Simulation summary

| crystal | symmetry | case | theory | remark | result |
|---|---|---|---|---|---|
| alpha-quartz silica | P3_221, trigonal | interstitial fluorine paired with a sulfur substitutional on oxygen (F_{i}–S_{O}), charge 0, spin 1/2, about C1 symmetry, nucleus: O with 2 Si at 1.61 Å, 3.26 Å from the atom with the most spin | PBEsol on HSE06 geometries | - | ¹⁷O hyperfine coupling (Axx + Ayy + Azz)/3 -3.20 MHz; ¹⁷O dipolar hyperfine coupling T (A∥ = a_iso + 2T) -1.28 MHz; CQ(¹⁷O) -5.21 MHz; local spin population from Voronoi analysis 0.009 electrons |
| reaction cyclo[CCCHCHCHCH]* → cyclo[CCCCHCHCH]* + H* on Si-terminated tetragonal WSi2(112) precovered with 14.5 Si per nm² | - | slab area 1.24 × 10⁻¹⁴ cm² per cell | optB88-vdW//rev-vdW-DF2 | not checked against measurements; the surface itself rearranges; an adsorbed state may be short-lived; the layer rearranges into a lower form than its reference; the search may have missed a lower arrangement of the layer | energy of reaction with all species adsorbed separately 0.33 eV |